r²SCAN gives an O atom (bonded to 1 In, 1 Ga and 1 Zn; 3.40 Å from the defect) at interstitial H (charge +1; as a hydroxyl; nearest metals Zn at 2.3 Å, Zn at 2.4 Å, In at 2.5 Å, Ga at 2.7 Å and Ga at 3.4 Å) in underdense amorphous InGaZnO4 of density 5.53 g/cm³ (remark: not checked against measurements; a learned potential made the glass; without the cell's charged background, about 0.2 eV higher per unit of positive charge; with the core hole its sign may differ) an initial-state O 1s core-level binding energy shift relative to the O average in the defect-free film of -0.45 eV and a defect-induced initial-state shift in the O 1s binding energy of the same atom of 0.24 eV.
scalar-relativistic r2SCAN gives a two-atom system of uncharged Ar and Fe in free space (energy: CM frame, scattering: classical, potential: repulsive part, state: lowest found) (remark: not checked against measurements) a σm at 100 eV of 3.11 Å², a σm at 300 eV of 1.81 Å², a σm at 1000 eV of 0.949 Å² and a σm at 3000 eV of 0.448 Å².
LDA gives perovskite CaTiO3 with 1 Ca for Ti and 1 O vacancy in 8 formula units (lowest arrangement found, stress-free, space group P1, pseudocubic axes a ≤ b ≤ c, single domain at 0 K and fixed strain) (remark: the same calculation in r2SCAN+rVV10 missed its lab check; the cell is polar, so this may be a frozen ferroelectric's response; r2SCAN+rVV10 overestimates undoped CaTiO3's permittivity) a large-signal εr (E ∥ b, ±1 MV/cm) of 100, a ΔPb at 1 MV/cm (stiffer polarity) of 7.44 μC/cm2, an energy stored per unit volume in a 1 MV/cm field along the stiffer of the ±b directions of 3.54 J/cm³, a P_ind along b at 1 MV/cm (softer field polarity) of 10.10 μC/cm2 and a volumetric capacitive energy density at 1 MV cm⁻¹ along b, for the field sign giving the larger induced polarization of 5.30 J/cm³.
HSE06 on r2SCAN+rVV10 geometries gives a freestanding (110)-oriented cubic Fm-3m HfO2 thin film with a thickness of 8 cation layers (before adsorption) (remark: not checked against measurements) a relative energy of the parent bulk polymorph, referenced to bulk monoclinic P21/c of 237.2 meV per cation.
PBEsol predicts that the Hf vacancy on Hf/Si-terminated CuAl2-type Hf2Si(101) (ideal cut, lowest-energy termination) (remark: the same calculation in r2SCAN missed its lab check on pure metals' adatoms; this ideal face wouldn't be stable in equilibrium; the path runs obliquely to this direction) has an Em (∥ [-1-11]) of 2.43 eV, an E_f + Em, diffusion ∥ [-1-11], stoichiometric, 300 °C of 3.13 eV, an Em (⊥ [-1-11]) of 2.43 eV and a diffusion activation energy Q = E_f + Em across [-1-11], stoichiometric crystal at 300 °C of 3.13 eV.
PBEsol ΔSCF on r2SCAN+rVV10 geometries predicts that a surface Ti atom (bonded to 8 Si, and to Cl of the adsorbate; 0.1 Å above the adsorbate-free surface's top heavy atom) beside intact adsorbed MoO2Cl2 on clean C54-TiSi2(001) (0.64 nm⁻² coverage) (remark: its lab check passed, but had no case like this; the thin slab distorts; the surface is metastable, as it has a lower form; partly dissociated, with a bond stretched by over 18%; at best metastable, as a reacted form is lower) has a XPS chemical shift of Ti 2p3/2 from the substrate component of 0.68 eV.
HISS predicts that a doubly H-occupied O vacancy in amorphous indium gallium oxide (In/Ga = 3/1) (Fermi energy set to the CBM, with respect to ½O2 and ½H2) (remark: a learned potential made the glass; not checked against measurements) has a SD of E_form over sites (charge state +2) of 0.54 eV and a SD of E_form over sites (charge state 0) of 0.29 eV.
r2SCAN+rVV10 gives polar orthorhombic (space group No. 29) Hf0.5Zr0.5O2 co-substituted with Al (12.5% of cation sites) and Ge (6.25% of cation sites) plus compensating O-site vacancies (3.12% of O sites) (stress-free, one SQS (Hf13Zr13Al4Ge2O62), homogeneous switching, polar layers become spacers and spacers become polar) (remark: not checked against measurements; the polar phase is strongly distorted) an energy offset of the reversed-polarization state from the starting state, without dopant migration of -20.2 meV per formula unit and a half the switched polarization along c of 35.1 μC/cm2.
ωB97M-V//ωB97X-D3(BJ) predicts that gaseous Zr(MeCp)2Me (name: methylbis(methylcyclopentadienyl)zirconium) has a Zr 4d character of the orbital vacated on vertical ionization of 75 %, a C 2p character of the orbital vacated on vertical ionization of 12 %, a Zr 5s character of the orbital vacated on vertical ionization of 10 % and an RMS radius of the orbital vacated by vertical ionization of 1.7 Å.
LDA predicts that HfO2, antipolar o-phase (Pbca), Y on 6.25% of cation sites, 1.56% of O sites vacant for charge compensation and another 1.56% of O sites vacant without compensation (unstressed, disorder represented by a single Hf30Y2O62 quasirandom cell) (remark: not checked against measurements) has a total energy relative to the ferroelectric orthorhombic phase (Pca21) of -5.8 meV per formula unit.
r2SCAN+rVV10 gives polar orthorhombic (Pca21) HfO2 with Ti on 6.25% of the cation sites ((111) film at -1% biaxial strain, one quasi-random Hf30Ti2O64 cell) a mass density ρ of 10.366 g/cm^3 and an effective infrared-active mode frequency of 313 cm^-1.
PBEsol (partly with r2SCAN force constants) + T-matrix and Boltzmann transport predicts that a Sb atom occupying a Zn lattice site in wurtzite ZnO (+3 charge state, 1 × 10²⁰ defects per cm³, excluding scattering by free carriers, isotropic average) (remark: the same calculation in r2SCAN missed its lab check on dopants that give free carriers; the defect's scattering is probably a little low; the change in the bonds probably reaches beyond the atoms calculated) has a phonon thermal conductivity degradation (T = 300 K) of 51 % and an excess thermal resistivity at 300 K of 23 m K/kW.
LC-ωPBE-D3(BJ)/SMD//B3LYP-D4 with no outer waters gives the aqueous equilibrium [Rh(H2O)6]³⁺ + Cl⁻ ⇌ [RhCl(H2O)5]²⁺ + H2O (remark: the same calculation in ωB97M-V/SMD missed its lab check; the method's mean absolute error on like measurements is 8.8 log units) a lg K for complex formation at 25 °C of 16.8.
optB88-vdW//rev-vdW-DF2 predicts that the reaction Cu(dmap)2(g) + H2(g) → Cu(s) + 2 Hdmap(g) (Hdmap: 1-dimethylamino-2-propanol, dmap: 1-dimethylamino-2-propoxide) (remark: this method missed its lab check, putting depositions too far uphill) has an electronic energy of reaction of -1.33 eV, a free energy change of the reaction at 200 °C, 1 bar of each gas of -1.46 eV, a free energy change of the reaction at 300 °C, 1 bar of each gas of -1.53 eV and a free energy change of the reaction at 400 °C, 1 bar of each gas of -1.59 eV.
LAK on r2SCAN geometries gives an In atom (with a share of the trapped electrons; neighbours O at 2.16, 2.19, 2.24, 2.28 and 2.36 Å; nearest metal In at 3.07 Å; 1.8 Å from the defect) at an O vacancy (charge 0; the missing O was bonded to 4 In; nearest metals In at 1.6 Å, In at 1.8 Å, In at 2.4 Å, In at 2.5 Å and In at 3.7 Å) in non-crystalline In2O3 (remark: such values missed their lab check, which had only other elements; a learned potential made the glass) a C_Q(¹¹⁵In) of 141 MHz and an electric field gradient asymmetry parameter of 0.75.
ωB97M-V/SMD//B3LYP-D4 predicts that the second transition state in the aqueous cleavage of the As-O bond of As(OH)2-OAs(OH)2 (a cluster model of the native oxide of a III-V compound of As) by acid hydrolysis with H3O⁺ (3 further explicit waters, etchant at 1 mol/L, associative path; at this point: As-O breaks and H transfer) has a bond order (Wiberg) of the As–O linkage to the departing fragment of 0.10, an IAO partial charge of the central As of 1.40 e and a q_IAO(leaving O) of -0.84 e.